Computed values

crystal & symmetry & case & expt. & method & remark & work function [eV] \\
\hline
ZrPtPd$_2$ & Cmcm, No. 63 & (0 0 1) surface plane, slab thickness = 9.2 Å & - & DFT (PBEsol) & - & 5.00 \\
La$_2$NiSb & Pnma, No. 62 & (0 1 0) surface plane, slab thickness = 11.2 Å & - & HSE06 hybrid DFT & - & 3.10 \\
V$_2$MnBr$_6$ & C2/m, No. 12 & sheet, 2-layer stack & - & DFT-LDA & not the ground state & 4.62 \\
YPd$_2$Sn & - & (110) film, approximately 7 Å thick & - & rev-vdW-DF2 & - & 3.73 \\
TaV$_2$Ge$_6$ & C222, No. 21 & (0 0 1) surface plane, slab thickness = 13.2 Å & - & HSE06 hybrid DFT & doubtful & 4.44 \\
SrIn$_5$ & P6/mmm, No. 191 & (10$\bar{1}$0) surface plane, slab thickness = 4.5 Å & - & HSE06 hybrid DFT & doubtful & 4.12 \\
Zr4CuSe4S4 & F-43m & (001) surface, 10.4 Å film & - & HSEsol & - & 4.63 \\
Nb$_{10}$Mo & C2/m, No. 12 & (0 0 1) surface plane, slab thickness = 6.2 Å & - & r2SCAN+SOC & - & 3.63 \\
V$_6$W$_5$Mo & Immm, No. 71 & (0 0 1) surface plane, slab thickness = 19.3 Å & - & r2SCAN+SOC & - & 4.88 \\
CoSi & Pnma, No. 62 & (1 0 0) surface plane, slab thickness = 5.3 Å & CoSi (P213): work function 4.87 eV (polycrystal) & r2SCAN meta-GGA & - & 4.94 \\
ScHfAg & - & (001) film, about 12 Å thick ({001} on the underlying tetragonal axes), with Li for the outermost Sc & - & DFT-LDA & - & 3.19 \\
PdAuSb2 & - & (10-10) film, about 15 Å thick & - & DFT (PBEsol) & - & 4.59 \\